Within r2SCAN+rVV10, a C atom (in CH3Cl3MoO; bonded to 3 H and O) of the adsorbed product of the step O-MoCl4* + MeOH → O-MoCl3(OMe)* + HCl (earlier: MoCl5 binds at O-H and loses Cl as HCl) on α-cristobalite SiO$_2$(101) surface with 4.9 single silanol groups per nm² (adsorbed at a surface density of 0.61 × 10¹⁴ per cm²) (remark: the product may have lower forms) is found to have a bond length C-H of 1.09 Å, a bond length C-O of 1.40 Å and a height above the adsorbate-free surface's top heavy atom of 2.7 Å.